When hafnium replacing scandium in cubic Laves phase ScIr₂ (1 out of 8) is calculated with r2SCAN, the substitution energy E_sub is 0.27 eV. We ran r2SCAN+rVV10+SOC on bismuth replacing tin in RhSn₂ (#140) (1 out of 16) (remark: doubtful: it includes the strain energy of another functional's geometry) and found that its substitution energy E_sub is 0.77 eV. We ran mBEEF on indium replacing niobium in palmierite-type Ba₃Nb₂O₈ (#166) (1 out of 4) (remark: doubtful: it includes the strain energy of another functional's geometry) and found that its substitution energy E_sub is 10.16 eV. When copper replacing manganese in MnFePd₃Ni₃ (#99) (1 out of 4) is calculated with r2SCAN (remark: doubtful: it includes the strain energy of another functional's geometry), the substitution energy E_sub is 1.14 eV. When titanium replacing yttrium in YAg₂Si₂ (#139) (1 out of 5) is calculated with PET-OMat-S (machine-learned potential), the substitution energy E_sub is 2.38 eV. When bismuth replacing antimony in Mg₃Pd₄Sb (#166) (1 out of 4) is calculated with optB88-vdW (remark: doubtful: it includes the strain energy of another functional's geometry), the substitution energy E_sub is 0.49 eV. When antimony replacing tellurium (site 1 of 2) in Pt₄S₃Se₃Te₂ (#1) (1 out of 4) is calculated with r2SCAN+D3(BJ), the substitution energy E_sub is 0.21 eV. When lithium replacing copper (site 5 of 5) in PtCu₅ (#8) (1 out of 30) is calculated with r2SCAN, the substitution energy E_sub is -0.52 eV. When tungsten replacing hafnium (14-fold site) in Hf₆BGe₂ (#157) (1 out of 18) is calculated with rev-vdW-DF2 (remark: doubtful: it includes the strain energy of another functional's geometry), the substitution energy E_sub is 0.43 eV. When arsenic replacing nitrogen (next to 3 In, 2 Sc and 1 Y) in Y₂ScInN₄ (#25) (1 out of 16) is calculated with HSE06 (remark: doubtful: it includes the strain energy of another functional's geometry), the substitution energy E_sub is 2.44 eV. We ran MACE-MPA-0+D3(BJ) (machine-learned potential) on arsenic replacing phosphorus (4-fold site) in Sr₂Zn₂P₃ (#2) (1 out of 12) and found that its substitution energy E_sub is 0.13 eV. When tin replacing zirconium in Y₃Zr₂N₄ (#164) (1 out of 8) is calculated with HSE06, the substitution energy E_sub is 6.36 eV. When germanium replacing indium in HfIn₂ (#123) (1 out of 16) is calculated with r2SCAN, the substitution energy E_sub is -0.16 eV. When tantalum replacing zirconium (next to 4 Mo and 9 Zr) in Zr₅Mo (#123) (1 out of 20) is calculated with MACE-MPA-0 (machine-learned potential), the substitution energy E_sub is -0.15 eV. We ran PBEsol on zinc replacing nickel in strontium nickelate (#221) (1 out of 8) (remark: doubtful) and found that its substitution energy E_sub is -0.34 eV. When Li substituting for Mg (next to 6 Ga and 6 Mg) in Mg2Ga (P-62m) (1 in 24) is calculated with WC (remark: doubtful: it includes the strain energy of another functional's geometry), the substitution energy E_sub is -0.37 eV.